Formula, Symmetry, System, Functional, Remark, Result
Ti₃VO₈, "Immm, no. 71", "(010) face, 9.7 Å slab", r2SCAN, -, largest atomic spin magnetic moment 0.823 μB
W₅Mo₇, "C2/m, no. 12", "substitutional manganese on the tungsten site (next to 6 Mo and 2 W), 1 in every 15 substituted", HISS, doubtful, net spin magnetization integrated over the cell 3.342 μB
Ti3AlN2, P63/mmc, "Mn substituting for Ti (6-fold site), 1 in 24", SevenNet-0 (machine-learned potential), -, substitution energy E_sub 2.97 eV
Ga₃Al₂N₂Sb₃, "Cm, no. 8", "(010) face, 3.8 Å slab", HSE06, -, electron affinity 3.34 eV